At the HSE level, intermetallic VAu₂ in Cmcm (biaxially strained by -1.5% in the (001) plane) shows a computed energy band gap of 0.00 eV.
At the HSE level, intermetallic Zr₈Ru₃Pd in P4/mmm (constrained to the Ti₈Ru₃Pd lattice) shows a computed energy band gap of 0.00 eV.
At the HSE12 level, intermetallic WNi₈ in I4/mmm shows a computed energy band gap of 0.00 eV.
At the AM05 level, Ta4NbC4 in I4/m shows a computed energy band gap of 0.00 eV.